Computed values

DFT (PBE) run on NiAl3 (Pnma), (010) surface, 3.7 Å film finished: ⟨d_NN⟩ = 2.430 Å, distance between the top and bottom atomic planes of the slab = 2.825 Å, separation of the closest pair of atoms = 2.411 Å
DFT (PBE) run on WC-type NbN (P-6m2), (11-20) surface, 4.4 Å film finished: ⟨d_NN⟩ = 2.111 Å, distance between the top and bottom atomic planes of the slab = 2.776 Å, separation of the closest pair of atoms = 2.065 Å
DFT (PBE) run on BaCaZr2O6(100) slab (Imm2), 5.9 Å thin film finished: ⟨d_NN⟩ = 2.087 Å, distance between the top and bottom atomic planes of the slab = 4.705 Å, separation of the closest pair of atoms = 1.946 Å
DFT (PBE) run on β-AlGaO3(100) slab, 11.8 Å thin film finished: ⟨d_NN⟩ = 1.862 Å, distance between the top and bottom atomic planes of the slab = 9.951 Å, separation of the closest pair of atoms = 1.821 Å
PBE+D3(BJ) run on In6Se5S (Cm), sheet, thickness 1 layer finished: ⟨d_NN⟩ = 2.630 Å, thickness d from the bottommost to the topmost atom = 5.434 Å, cell parameter a = 4.006 Å, lattice constant b = 20.77 Å
DFT (PBE) run on CoAg (P-6m2), (11-20) surface, 4.1 Å film finished: ⟨d_NN⟩ = 2.477 Å, distance between the top and bottom atomic planes of the slab = 2.954 Å, separation of the closest pair of atoms = 2.107 Å
DFT (PBEsol) run on Cd5S3SeTe(11-20) slab (R3m), 6.4 Å thin film finished: ⟨d_NN⟩ = 2.532 Å, distance between the top and bottom atomic planes of the slab = 5.149 Å, separation of the closest pair of atoms = 2.454 Å
DFT (PBEsol) run on Si2CGe(11-20) slab (P3m1), 10.3 Å thin film finished: ⟨d_NN⟩ = 2.016 Å, distance between the top and bottom atomic planes of the slab = 10.29 Å, separation of the closest pair of atoms = 1.828 Å